Within r2SCAN+rVV10, the reaction Si-O + H2 → Si-H + H-O of one molecule with one Si-O bond in La2Si2O7 in the amorphous state (in the product, attacked Si[4O] on a representative 1.61 Å bond, leaving O[1Si, 2La] at 100° and 143° to the bond) (remark: a learned potential made the glass; other bonds change too; the attacked bond doesn't fully break) is found to have a Bader atomic charge Q of the attacked silicon centre of 3.14 e, a Bader charge of the leaving oxygen of -1.50 e, a Bader charge on the attacking H atom of the molecule of -0.67 e and a net Bader charge on the transferring H of 0.66 e. Within rev-vdW-DF2, an ordered monolayer of the thiol C6HF5S (R-SH → RS* + ½ H2, R = pentafluorophenyl) on Ta(110) (clean surface) (packing density 3.26 molecules/nm², 2 per supercell) (remark: this kind of calculation missed its lab check; such changes were mostly too negative; a ring has leant over, and binds through its carbons) is found to have a change in work function after coating (Δφ) of 0.48 eV. Within DFT (r2SCAN), an In atom (with a share of the trapped electrons; neighbours O at 2.15, 2.21, 2.27, 2.36 and 2.36 Å; nearest metal In at 2.74 Å; 2.72 Å from the defect) at interstitial H (charge -1; as a hydroxyl; nearest metals Ga at 2.4 Å, In at 2.6 Å, In at 2.7 Å, In at 2.7 Å and In at 3.2 Å) in amorphous mixed oxide of indium, gallium and zinc in the atomic proportions 10:1:1 (remark: such values missed their lab check, which had only other elements; a learned potential made the glass; metals trap two of the electrons, and in HSE06 such forms are almost never as stable as charge +1; includes a lasting rearrangement of the glass) is found to have a quadrupole coupling constant C_Q of ¹¹⁵In of 181 MHz and an EFG asymmetry parameter η of 0.46. the gas-phase ligand exchange Sn(N(CH3)2)4 + Zn(C2H5)2 → Sn(N(CH3)2)3(C2H5) + Zn(N(CH3)2)(C2H5) was studied in ωB97M-V//ωB97X-D3(BJ) (remark: not checked against measurements), where its enthalpy of reaction at 298 K equals -20.3 kJ mol⁻¹, its Gibbs free energy of reaction at 100 °C and 1 bar equals -30.8 kJ mol⁻¹, its Gibbs free energy of reaction at 200 °C and 1 bar equals -33.4 kJ mol⁻¹, its Gibbs free energy of reaction at 300 °C and 1 bar equals -36.0 kJ mol⁻¹ and its Gibbs free energy of reaction at 400 °C and 1 bar equals -38.6 kJ mol⁻¹.